Calculated properties

[DD-PBE0 on HSE06 geometries] wurtzite GaN [P63mc], W on Ga's site, charge +2, spin 1/2, about Cs symmetry, nucleus: Ga with 4 N at 1.91 to 2.06 Å, 3.2 Å from the atom with the most spin, mean of 2 alike: quadrupole coupling eQVzz/h of ⁶⁹Ga = 36.8 MHz, net spin on the atom (in its Voronoi cell) = 0.004 electrons
[r2SCAN+rVV10] wz-AlN:Be,Ti with 4.17% Be and 4.17% Ti as percentages of all cation sites, zero external stress, single Al44Be2Ti2N48 SQS cell, lowest-lying free (unconstrained) switching path found, 48-f.u. cell: volume per cation site (at the transition state) = 21.05 Å³, c/a ratio (at the transition state) = 1.610, calculated band gap (at the transition state) = 2.94 eV
[DFT-r2SCAN] NbC [Fm-3m], O trapped at a vacancy of C, O next to 6 Nb, including the vacancy's formation, O taken from O2 gas, removed C referred to the pure element (remark: not checked against measurements; the defect's cell may have distorted, which slightly raises its energy): solution energy (without zero-point energy) = -3.03 eV, solution energy (with zero-point energy) = -3.02 eV
[r2SCAN molecular dynamics] initially bare monoclinic HfO2(-111), then modified (O replaced by 2 F: 1.5 per nm²), recoil ejection of HfF from the surface, kick along the outward normal to the group HfF as a whole with ligands that it shared with its neighbours, which has 6 Hf-O and 1 F-Hf bonds to the surface and whose Hf lies 1.93 Å below the highest atom, 1.31 nm² cell at 0 K, one trajectory after a recoil of 25.41 eV, the departing fragment being the kicked atoms with any ligands that hung on them, less any that have broken away: force pulling the departing fragment back (at 90.25 fs) = 2.93 eV/Å, force pulling the departing fragment back (at 108.13 fs) = 5.88 eV/Å, force pulling the departing fragment back (at 130.89 fs) = -0.15 eV/Å, force pulling the departing fragment back (at 155.18 fs) = 0.24 eV/Å, force pulling the departing fragment back (at 177.11 fs) = 4.13 eV/Å, force pulling the departing fragment back (at 205.31 fs) = -0.62 eV/Å
[RPBE] isolated Co adatom at the A-type step (square microfacet) of Re(0001) (remark: the same calculation in r2SCAN+rVV10 missed its lab check on barriers; functionals disagree on its spin): hopping barrier on the upper terrace = 0.320 eV, hopping barrier along the step's foot = 0.905 eV, barrier for descending the step by a hop, from its upper edge = 0.632 eV, Ehrlich-Schwoebel barrier by a hop (descent saddle less terrace saddle) = 0.333 eV, barrier for descending the step by exchange, from its upper edge = 0.781 eV, Ehrlich-Schwoebel barrier by exchange (descent saddle less terrace saddle) = 0.482 eV
[RPBE//rev-vdW-DF2] the reaction Mo(C6H6)* → Mo(cyclo[CCHCHCHCHCH])* + H* on Si-terminated Mo5Si3(110) (remark: this method puts whole depositions too far uphill): reaction energy (each species adsorbed separately) = 0.97 eV
[r2SCAN on HSE06 geometries] hexagonal La2O3 [P-3m1], Co on La's site, charge 0, spin 2, about Cs symmetry, nucleus: O with 1 Co at 1.83 Å and 3 La at 2.54 to 2.61 Å, 1.83 Å from the atom with the most spin, mean of 2 alike (remark: in a test radical the isotropic part was over 25% off the all-electron value): isotropic ¹⁷O hyperfine coupling a = -16.1 MHz, axial ¹⁷O hyperfine coupling b (A∥ = a + 2b) = -1.92 MHz
[PBEsol with a finer k-mesh on r2SCAN+rVV10 geometries] Pca2_1 Hf0.5Zr0.5O2(001) ferroelectric capacitor with RuAl(110) top and bottom electrodes in short circuit, 8 cation planes thick, ordered alloy, CsCl-type RuAl strained to fit the film, abrupt single-domain model, polarization counted from cubic fluorite, with 1/2 O added for each outermost cation at its top interface, at the bottom electrode (remark: the same calculation in r2SCAN+rVV10 missed its lab check; includes any change in the interface's bonding): change in the electron barrier on polarization switching (pointing away from the electrode minus toward it) = -0.07 eV
[HSE06 on r2SCAN geometries] amorphous Ga-Zn oxide (Ga:Zn = 2:1), O atom (bonded to 2 Ga and 1 Zn; 2.78 Å from the defect) at interstitial H (charge -1; as a hydroxyl; nearest metals Ga at 2.5 Å, Zn at 2.6 Å, Ga at 2.7 Å, Zn at 2.7 Å and Zn at 2.9 Å) (remark: such values missed their lab check; a learned potential made the glass; metals trap two of the electrons; includes a lasting rearrangement of the glass): quadrupole coupling C_Q of ¹⁷O = 6.03 MHz
[transition-state theory on RPBE//r2SCAN+rVV10] amorphous Al2O3 with 7.2 F per nm², ligand transfer F* + HI → I* + HF, which hands I to a top Al atom (originally bonded to 2 O and 2 F), 1.11 nm² cell (remark: r2SCAN+rVV10 missed its lab check on barriers; a lower path may exist; one patch of a glass that a learned potential made; the barrier may be largely the molecule's release from another site; the surface is metastable, as it has a lower form): log10 of the rate of crossing the barrier in s⁻¹ (from the gas at 1 Torr, per free site, 150 °C) = -4.5, log10 of the rate of crossing the barrier in s⁻¹ (from the gas at 1 Torr, per free site, 250 °C) = -3.2, log10 of the rate of crossing the barrier in s⁻¹ (from the gas at 1 Torr, per free site, 350 °C) = -2.3
[DD-r2SCAN] 4H-SiC, B_{Si}-C_{i}, global-minimum configuration found for each charge state (remark: not checked against measurements): relaxation volume (charge 0) = 2.9 Å³, slope of the formation energy with tensile biaxial strain in the (001) plane (charge 0) = -89 meV/%, slope of the formation energy with tensile strain under uniaxial stress along [100] (charge 0, minimum over orientations) = -100 meV/%, slope of the formation energy with tensile strain under uniaxial stress along [100] (charge 0, maximum over orientations) = 94 meV/%
[DFT-HSE06] rutile GeO2 [P4_2/mnm, no. 136], Ni_{Ge}, charge -1, spin 1/2, about D2h symmetry, nucleus: Ni with 6 O at 1.88 to 2.00 Å, part of the defect and with the most spin (remark: transition-metal guests' couplings missed their lab check; the orbital term is left out, and may be large): axial ⁶¹Ni hyperfine coupling b (A∥ = a + 2b) = -76.8 MHz